Simulation summary

formula; theory; remark; result
a-Si93N7 (mass density 2.383 g cm⁻³); r²SCAN+rVV10; a learned potential made the glass; "modulus of elasticity 122 GPa; mean coordination number 3.92; average nearest-neighbor bond length 2.294 Å; formation energy per atom 0.135 eV/atom; pressure P 0.31 GPa"
a-Si73N13H14 (mass density 2.498 g cm⁻³); r²SCAN+rVV10; a learned potential made the glass; "modulus of elasticity 123 GPa; average nearest-neighbor bond length 2.189 Å; formation energy per atom -0.00814 eV/atom; pressure P 4.4 GPa"
amorphous C70Si24H6 at 2.014 g/cm³; r²SCAN+rVV10; a learned potential made the glass; "modulus of elasticity 152 GPa; mean coordination number 3.32; average nearest-neighbor bond length 1.720 Å; formation energy per atom 0.518 eV/atom; pressure P -2.9 GPa"
a-Si45C22H33 (mass density 2.307 g cm⁻³); r²SCAN+rVV10; a learned potential made the glass; "modulus of elasticity 120 GPa; average nearest-neighbor bond length 2.079 Å; formation energy per atom 0.139 eV/atom; pressure P 3.7 GPa"
amorphous B59N41 at 3.486 g/cm³; r²SCAN+rVV10; a learned potential made the glass; "modulus of elasticity 739 GPa; mean coordination number 4.34; average nearest-neighbor bond length 1.579 Å; formation energy per atom -0.522 eV/atom; pressure P 43 GPa"
a-C60H40 (mass density 1.812 g cm⁻³); r²SCAN+rVV10; a learned potential made the glass; "modulus of elasticity 117 GPa; mean coordination number 3.31; average nearest-neighbor bond length 1.443 Å; formation energy per atom 0.133 eV/atom; pressure P 5.6 GPa"
a-Si66C5N29 (mass density 2.578 g cm⁻³); r²SCAN+rVV10; a learned potential made the glass; "modulus of elasticity 167 GPa; average nearest-neighbor bond length 2.035 Å; formation energy per atom -0.349 eV/atom; pressure P -2.6 GPa"
a-C69H14Si10O7 (mass density 2.420 g cm⁻³); r²SCAN+rVV10; a learned potential made the glass; "modulus of elasticity 227 GPa; mean coordination number 3.25; average nearest-neighbor bond length 1.549 Å; formation energy per atom 0.0626 eV/atom; pressure P 5.1 GPa"
a-Si33C8N29H30 (mass density 2.342 g cm⁻³); r²SCAN+rVV10; a learned potential made the glass; "modulus of elasticity 139 GPa; average nearest-neighbor bond length 1.785 Å; formation energy per atom -0.559 eV/atom; pressure P -0.086 GPa"
a-Si40C60 (mass density 2.252 g cm⁻³); r²SCAN+rVV10; a learned potential made the glass; "modulus of elasticity 187 GPa; average nearest-neighbor bond length 1.850 Å; formation energy per atom 0.460 eV/atom; pressure P -7.1 GPa"
a-Si71B29 (mass density 2.442 g cm⁻³); r²SCAN+rVV10; a learned potential made the glass; "modulus of elasticity 148 GPa; mean coordination number 4.40; average nearest-neighbor bond length 2.161 Å; formation energy per atom 0.308 eV/atom; pressure P 0.19 GPa"
a-Si45C22N11H22 (mass density 2.372 g cm⁻³); r²SCAN+rVV10; a learned potential made the glass; "modulus of elasticity 150 GPa; average nearest-neighbor bond length 1.946 Å; formation energy per atom -0.0941 eV/atom; pressure P -2.4 GPa"
amorphous B49N30Si14O7 at 2.915 g/cm³; r²SCAN+rVV10; a learned potential made the glass; "modulus of elasticity 330 GPa; average nearest-neighbor bond length 1.682 Å; formation energy per atom -0.667 eV/atom; pressure P 7.3 GPa"
a-Si79C10N11 (mass density 2.364 g cm⁻³); r²SCAN+rVV10; a learned potential made the glass; "modulus of elasticity 125 GPa; average nearest-neighbor bond length 2.183 Å; formation energy per atom 0.0714 eV/atom; pressure P -3.8 GPa"
a-As20Te80; r²SCAN+rVV10; a learned potential made the glass; "modulus of elasticity 19.2 GPa; mean coordination number 2.37; formation energy per atom 0.125 eV/atom"
a-B18C59H23 (mass density 2.281 g cm⁻³); r²SCAN+rVV10; a learned potential made the glass; "modulus of elasticity 280 GPa; mean coordination number 3.67; average nearest-neighbor bond length 1.546 Å; formation energy per atom 0.323 eV/atom; pressure P 6.9 GPa"
a-Si25C31N15H29 (mass density 2.686 g cm⁻³); r²SCAN+rVV10; a learned potential made the glass; "modulus of elasticity 234 GPa; mean coordination number 3.73; average nearest-neighbor bond length 1.761 Å; formation energy per atom -0.179 eV/atom; pressure P 9.2 GPa"
a-Si52N7H41 (mass density 2.156 g cm⁻³); r²SCAN+rVV10; a learned potential made the glass; "modulus of elasticity 80.7 GPa; mean coordination number 3.91; average nearest-neighbor bond length 2.192 Å; formation energy per atom 0.0560 eV/atom; pressure P 6.5 GPa"
a-As12Te60Se28; r²SCAN+rVV10; a learned potential made the glass; "modulus of elasticity 17.9 GPa; mean coordination number 2.24; formation energy per atom 0.0859 eV/atom"
amorphous Si62B18H15C5 at 2.402 g/cm³; r²SCAN+rVV10; a learned potential made the glass; "modulus of elasticity 128 GPa; mean coordination number 4.29; average nearest-neighbor bond length 2.166 Å; formation energy per atom 0.267 eV/atom; pressure P 3.5 GPa"
a-Si57N43 (mass density 2.537 g cm⁻³); r²SCAN+rVV10; a learned potential made the glass; "modulus of elasticity 176 GPa; mean coordination number 3.50; average nearest-neighbor bond length 1.928 Å; formation energy per atom -0.667 eV/atom; pressure P -5.6 GPa"
a-Si36C50H14 (mass density 2.341 g cm⁻³); r²SCAN+rVV10; a learned potential made the glass; "modulus of elasticity 198 GPa; average nearest-neighbor bond length 1.871 Å; formation energy per atom 0.227 eV/atom; pressure P -4.9 GPa"
a-Si58C14N13H15 (mass density 2.058 g cm⁻³); r²SCAN+rVV10; a learned potential made the glass; "modulus of elasticity 91.4 GPa; average nearest-neighbor bond length 2.069 Å; formation energy per atom -0.0125 eV/atom; pressure P -3.1 GPa"
a-Si53C10N11H26 (mass density 2.254 g cm⁻³); r²SCAN+rVV10; a learned potential made the glass; "modulus of elasticity 110 GPa; average nearest-neighbor bond length 2.116 Å; formation energy per atom -0.0544 eV/atom; pressure P 1.1 GPa"
a-C71H29 (mass density 2.897 g cm⁻³); r²SCAN+rVV10; a learned potential made the glass; "modulus of elasticity 616 GPa; mean coordination number 3.80; average nearest-neighbor bond length 1.500 Å; formation energy per atom 0.372 eV/atom; pressure P 35 GPa"
a-Si93O7 (mass density 2.305 g cm⁻³); r²SCAN+rVV10; a learned potential made the glass; "modulus of elasticity 116 GPa; average nearest-neighbor bond length 2.311 Å; formation energy per atom -0.0341 eV/atom; pressure P -0.14 GPa"
amorphous H49C40B11 at 1.324 g/cm³; r²SCAN+rVV10; a learned potential made the glass; "modulus of elasticity 37.5 GPa; mean coordination number 3.50; average nearest-neighbor bond length 1.529 Å; formation energy per atom 0.0381 eV/atom; pressure P 0.70 GPa"
a-Si42C42N16 (mass density 2.716 g cm⁻³); r²SCAN+rVV10; a learned potential made the glass; "modulus of elasticity 250 GPa; mean coordination number 3.65; average nearest-neighbor bond length 1.832 Å; formation energy per atom -0.0224 eV/atom; pressure P -6.5 GPa"
a-Si49N19H32 (mass density 1.949 g cm⁻³); r²SCAN+rVV10; a learned potential made the glass; "modulus of elasticity 64.8 GPa; average nearest-neighbor bond length 2.069 Å; formation energy per atom -0.225 eV/atom; pressure P -0.47 GPa"
amorphous Si63N27C10 at 2.537 g/cm³; r²SCAN+rVV10; a learned potential made the glass; "modulus of elasticity 157 GPa; average nearest-neighbor bond length 2.003 Å; formation energy per atom -0.270 eV/atom; pressure P -2.9 GPa"
a-Si31C69 (mass density 2.924 g cm⁻³); r²SCAN+rVV10; a learned potential made the glass; "modulus of elasticity 318 GPa; average nearest-neighbor bond length 1.769 Å; formation energy per atom 0.482 eV/atom; pressure P 3.6 GPa"
amorphous Si67N28C5 at 2.565 g/cm³; r²SCAN+rVV10; a learned potential made the glass; "modulus of elasticity 158 GPa; mean coordination number 3.68; average nearest-neighbor bond length 2.049 Å; formation energy per atom -0.301 eV/atom; pressure P -3.0 GPa"